DFT results

At the r²SCAN level, AuMg3Zn2 (#65) shows a width of the hyperbolic region of 0.00 eV and an average imaginary part of the interband relative permittivity (800–2500 nm) of 54.
According to r²SCAN+rVV10, La6P2SeTe3 (#12) has a width of the hyperbolic region of 0.00 eV and an average imaginary part of the interband relative permittivity (800–2500 nm) of 12.